Computed values

Calculations on gaseous RhH(CH2CHCH2)(OH)(CO)2 with ωB97X-D3(BJ) (remark: a species has a lower, rearranged form) yield a dipole moment of 2.61 D.
With harmonic transition-state theory on rev-vdW-DF2, we obtain for the reaction PH* → H* + P* on Rh(211) (remark: this method missed its lab check on barriers) a log10 kf(200 °C) in s⁻¹ of 11.8, a log10 kf(300 °C) in s⁻¹ of 12.0, a log10 kf(400 °C) in s⁻¹ of 12.2 and a log10 of the reverse reaction rate per site in s⁻¹ at unit coverages and 300 °C of 6.6.
With r2SCAN meta-GGA, we obtain for a N–Si defect pair (N(O)–Si(Hf)) in monoclinic HfO2 (P2_1/c) (charge -1, at a 4-fold site of O, C1 symmetry, local vibrational mode: the highest of 2, mainly a stretch of O-Si) a fractional contribution to the kinetic energy of the mode from one oxygen atom located 1.66 Å from the defect silicon of 0.57, a fractional contribution of the defect's silicon atom to the kinetic energy of the mode of 0.27 and a fractional contribution to the kinetic energy of the mode from one oxygen atom located 1.68 Å from the defect silicon of 0.02.
With r2SCAN+rVV10, we obtain for the etch step (*Si)SiCl3 + HCl(g) → *SiH + SiCl4(g) (HCl breaking the last Si-Si back bond; once the site has reacted with 2 Cl2) on Si0.5Ge0.5(100) 2×1 with a single Cl bonded to each dimer atom (cell area 1.22 nm²) (remark: includes the strain of a crowded layer; one random arrangement of the alloy; other bonds change too; the saddle covers only a later part of the step) a ZPVE correction to the energy barrier measured from the first point of the pathway of -0.06 eV and a ΔZPE of the transition state relative to the separated reactants of -0.04 eV.
With ωB97M-V//r2SCAN+rVV10, we obtain for BH3 on a Si(100)-(2×1) slab whose dimers each hold one OH and one H, with all OH on the same side of the row (not dissociated, surface concentration 0.85E14 cm-2) (remark: not checked against measurements) a binding energy relative to ½ B2H6 (negative = more stable than ½ B2H6) of -0.17 eV.
With rev-vdW-DF2//r2SCAN+rVV10, we obtain for the etch step (*N)2(*NCl)GaCl → the surface without it + GaCl(g) (GaCl leaving; once the site has reacted with 1 Cl2) on bare GaN(10-10) (0.99 nm² cell) (remark: not checked against measurements; a spin crossing wasn't calculated; it's only for a move to another site; the saddle may be that of another motion) an activation energy of 3.18 eV and an overall Ea (max. rise from any state to a later one, incl. desorption) of 5.72 eV.
Calculations on the gas-phase reaction Al(C2H5)2(EtCp) → Al(cyclo[C(CH2CH2)CHCHCHCH])(C2H5) + C2H6 with r2SCAN-D4//PBE0-D3(BJ) (remark: the same calculation in ωB97M-V missed its lab check on main-group barriers) yield an activation enthalpy at 298 K (one step) of 184.0 kJ mol⁻¹.
Calculations on the dissociation of adsorbed NH3 into adsorbed NH2 and H on the Co/Si-terminated CoSi(100) surface with harmonic transition-state theory on rev-vdW-DF2 (remark: this method missed its lab check on barriers) yield a log10 kf(200 °C) in s⁻¹ of 1.5, a log10 kf(300 °C) in s⁻¹ of 3.4, a log10 kf(400 °C) in s⁻¹ of 4.7, a log10 of the reverse reaction rate per site in s⁻¹ at unit coverages and 300 °C of 3.6 and a log10 of the reactive sticking probability at 300 °C of -2.5.
With HSE06-D3(BJ)//r2SCAN+rVV10 with a ωB97M-V cluster correction, we obtain for the etch step (*O)3SiF + SF4(g) → (*O)2SiF2 + *OSF3 (SF4 breaking the Si-O back bond) on α-cristobalite SiO2(101) surface with 4.9 single silanols/nm² (in-plane cell area of 1.63 nm²) (remark: r2SCAN+rVV10 missed its lab check on barriers) a reaction barrier measured from the adsorbed initial state of 1.38 eV, a transition state energy ETS referenced to the free reactants of 0.86 eV and a backward activation energy Ea,b of 0.26 eV.
Calculations on the aqueous cleavage of the Si-Si bond of SiH2(SiH3)-SiH3 (a cluster model of silicon) by NH2O⁻ (3 further explicit waters, etchant at 1 mol/L, associative path) with LC-ωPBE-D3(BJ)/SMD//B3LYP-D4 (remark: this method missed its lab check) yield a largest free energy barrier at 25 °C measured from the reactants or any preceding minimum of 81.1 kJ mol⁻¹ and a log10 of the Eyring rate constant per bond (s⁻¹) at 25 °C and 1 M etchant of -1.4.
With HSE06 hybrid DFT, we obtain for an O atom (bonded to 1 Ga at 1.84 Å and 2 In at 2.12 to 2.17 Å; 5.5 Å from the defect's centre; 3.4 Å into the amorphous InGaZnO4 from the interface) at an O vacancy (charge 0; 6.5 Å into the amorphous InGaZnO4 from the interface) in a stack of amorphous HfO2 film on amorphous InGaZnO4 (remark: one small model of the interface) a q_O (IAO, ground state) of -0.84 e.
Calculations on the asymmetric 35.4° grain boundary (1 -4 1)/(-11 -4 5) (Σ27) in fcc Al with LAK + Landauer transport (remark: the same calculation in r2SCAN missed its lab check; a form of nearly equal energy has another resistance) yield a Sharvin-corrected specific resistance of 0.389 fΩ m², an average electron reflection coefficient, incident from the (1 -4 1) grain of 36.3 %, an average electron reflection coefficient, incident from the (-11 -4 5) grain of 34.5 % and a Landauer conductance per unit area of 0.9096 ×10¹⁵ S/m².
Calculations on rhodium replacing molybdenum at the 71-degree mixed (1/2)⟨111⟩ dislocation in cubic Mo (Im-3m) (b = 1/2⟨111⟩, line direction ⟨111⟩, slip plane (110), defect spacing of 8.1 Å along the line) with r2SCAN on PBEsol geometries (remark: this method missed its lab check in other metals) yield a binding energy to the dislocation (positive = attractive) of 0.95 eV.
Calculations on the reaction COOH* → CO* + OH* on Si-terminated MnP-type RhSi(011) (axes b < a < c) with harmonic transition-state theory on RPBE//rev-vdW-DF2 (remark: the saddle is mainly another motion than the bond's breaking) yield a log10 kf(200 °C) in s⁻¹ of 4.7, a log10 kf(300 °C) in s⁻¹ of 6.2, a log10 kf(400 °C) in s⁻¹ of 7.3 and a log10 of the reverse reaction rate per site in s⁻¹ at unit coverages and 300 °C of -4.6.
With LC-ωPBE-D3(BJ)/SMD//B3LYP-D4, we obtain for aqueous Si–Ge hydrolysis (cluster: Si(GeH3)(OH)2-GeH3, model for: SiGe, reagent: H2O, assisting species: NH3) (associative attack at 1 molar etchant, with 3 more water molecules included explicitly) (remark: this method missed its lab check; the change with temperature is unreliable; ωB97M-V's barriers for Ge and SiGe are far above those from measured etch rates) a log10 of the Eyring rate constant per bond (s⁻¹) at 80 °C and 1 M etchant of 2.6.
With ωB97M-V//ωB97X-D3(BJ), we obtain for the gas-phase dissociation SiEtCl3⁺ → SiEtCl2⁺ + Cl (remark: not checked against measurements) a dissociation energy D_0 of 1.78 eV.